monoclinic Ba3 Mn2 Nb1 O9 (space group C2/m, No. 12) / HSE / calculated electronic band gap: 1.75 eV
orthorhombic Cl3 Cs3 I4 Sn2 (space group Imm2, No. 44) / r²SCAN+rVV10 / calculated electronic band gap: 0.91 eV
triclinic Gd3 O10 Os2 (space group P-1, No. 2) / HSE / calculated electronic band gap: 0.19 eV
tetragonal Ag1 F11 Ir2 (space group I4/mcm, No. 140) / HSE / calculated electronic band gap: 1.75 eV
monoclinic Ac1 Cs3 La2 Se6 (space group C2/m, No. 12) / HSE / calculated electronic band gap: 3.00 eV
monoclinic Mn1 S3 Zn2 (space group Cc, No. 9) / HSE / calculated electronic band gap: 3.46 eV
Cs2TiSnO4 (space group Pmmn) / HSE / calculated electronic band gap: 3.81 eV
monoclinic O7 P2 Tc1 (space group P21, No. 4) / HSE / calculated electronic band gap: 3.60 eV